Simulation summary

mBEEF predicts that rhombohedral BiInSe2Te [R-3m, rhombohedral] (remark: doubtful: it includes the strain energy of another functional's geometry) has a formation energy from the elements of -0.32 eV per atom. SOGGA11 predicts that triclinic C8H6ClN [P-1, triclinic] (remark: doubtful: it includes the strain energy of another functional's geometry) has a formation energy from the elements of 0.03 eV per atom. r2SCAN+D3(BJ) predicts that trigonal PbSnZn2Te4 [P3m1, trigonal] (remark: doubtful: it includes the strain energy of another functional's geometry) has a formation energy from the elements of -0.30 eV per atom. vdW-DF-cx gives cubic Sc6In2N [Fm-3m, cubic] a formation energy from the elements of -0.86 eV per atom. DFT-PBEsol predicts that tetragonal Mg4Ta2Pd3Pt3 [P4/mmm, tetragonal] has a formation energy from the elements of -0.67 eV per atom. PET-MAD-S 1.6+D3(BJ) (machine-learned potential) gives trigonal Sn3PtS8 [P-3m1, trigonal] a formation energy from the elements of -0.58 eV per atom. revTPSS gives trigonal Ba3Y2MoO9 [P-3m1, trigonal] (remark: doubtful: it includes the strain energy of another functional's geometry) a formation energy from the elements of -2.95 eV per atom. DFT-r2SCAN predicts that Ta4WMo3 [Fmmm] has a formation energy from the elements of -0.17 eV per atom. PET-MAD-S 1.6 (machine-learned potential) gives Rb2MgHgF6 [Fm-3m] a formation energy from the elements of -2.89 eV per atom. DFT-PBEsol gives rhombohedral Hf3Fe4Al [R-3m, rhombohedral] a formation energy from the elements of -0.37 eV per atom. DFT-r2SCAN gives orthorhombic Al3In3P2Bi3Sb [Pmm2, orthorhombic] a formation energy from the elements of -0.16 eV per atom. DFT-r2SCAN gives monoclinic La3Al4Ge2 [C2/m, monoclinic] a formation energy from the elements of -0.71 eV per atom. DFT-r2SCAN predicts that rhombohedral In2Ga2PSb3 [R-3m, rhombohedral] has a formation energy from the elements of -0.01 eV per atom. MS-B86bl gives tetragonal W5Mn3 [I4/mmm, tetragonal] (remark: doubtful: it includes the strain energy of another functional's geometry) a formation energy from the elements of 0.15 eV per atom. LAK predicts that tetragonal Au5NiSb [P4/mmm, tetragonal] (remark: doubtful: it includes the strain energy of another functional's geometry) has a formation energy from the elements of 0.18 eV per atom. DFT-PBEsol predicts that monoclinic CsPbH [P21/m, monoclinic] has a formation energy from the elements of -0.16 eV per atom. rev-vdW-DF2 predicts that o-SiP has a formation energy from the elements of -0.14 eV per atom. Experimentally, SiP (Cmc21) has a formation enthalpy of -62 kJ/mol (298 K, relative to white phosphorus). r2SCAN-L gives orthorhombic BeAu2GeSe4 [Ama2, orthorhombic] (remark: doubtful: it includes the strain energy of another functional's geometry) a formation energy from the elements of -0.14 eV per atom. DFT-r2SCAN gives monoclinic Ba2AgAl2O6 [C2/m, monoclinic] a formation energy from the elements of -2.62 eV per atom. MACE-MPA-0 (machine-learned potential) gives MnPd5Sb [P4/mmm] a formation energy from the elements of -0.35 eV per atom. OFR2 predicts that tetragonal W3Ni4 [I4/mmm, tetragonal] (remark: doubtful: it includes the strain energy of another functional's geometry) has a formation energy from the elements of 0.05 eV per atom. DFT-PBEsol gives CuPbSeF [P4/nmm] a formation energy from the elements of -1.02 eV per atom. DFT-r2SCAN gives Co2PdNi9 [P4/mmm] a formation energy from the elements of 0.01 eV per atom. PBEsol+D3(BJ) predicts that orthorhombic P2S3 [Pnma, orthorhombic] (remark: doubtful: it includes the strain energy of another functional's geometry) has a formation energy from the elements of -0.22 eV per atom. In the lab, P2S3 (phase not stated) shows a formation enthalpy of -19.2 kcal/mol, or -0.167 eV/atom (relative to white phosphorus). DFT-r2SCAN gives tetragonal Co4Rh5Zn [P4/mmm, tetragonal] a formation energy from the elements of -0.06 eV per atom. PBEsol+D3(BJ) predicts that monoclinic CdPbHg4Zn2Te8 [Cm, monoclinic] (remark: doubtful: it includes the strain energy of another functional's geometry) has a formation energy from the elements of -0.06 eV per atom. r2SCAN+D3(BJ)+SOC predicts that monoclinic K2LaSbTe3S [Pm, monoclinic] has a formation energy from the elements of -1.27 eV per atom. vdW-DF gives trigonal AlGa3P4 [P3m1, trigonal] (remark: doubtful: it includes the strain energy of another functional's geometry) a formation energy from the elements of -0.49 eV per atom. r2SCAN-L predicts that orthorhombic W3CP [Cmcm, orthorhombic] (remark: doubtful: it includes the strain energy of another functional's geometry) has a formation energy from the elements of 0.06 eV per atom. DFT-r2SCAN predicts that orthorhombic PbLa3Te4 [Cmmm, orthorhombic] has a formation energy from the elements of -1.44 eV per atom. SOGGA predicts that monoclinic Sc4AsSb2Bi [P2/m, monoclinic] (remark: doubtful: it includes the strain energy of another functional's geometry) has a formation energy from the elements of -0.96 eV per atom. DFT-r2SCAN gives monoclinic Mn16GaGe [C2/m, monoclinic] a formation energy from the elements of 0.42 eV per atom.